α-cristobalite SiO2(101) surface with a single-silanol density of 4.9 nm⁻², reaction O-H* + Mo(NtBu)2(NMe2)2 → O-Mo(NtBu)(NHtBu)(NMe2)2* (addition across a double bond), slab model with a 1.63 nm² lateral cell / r²SCAN+rVV10 / H-N distance at the transition state (a bond that the reaction forms): 1.24 Å / Mo-O distance at the transition state (a bond that the reaction forms): 2.62 Å / O-H distance at the transition state (a bond that the reaction breaks): 1.24 Å / lower bound on the transition state's imaginary frequency: 889 cm-1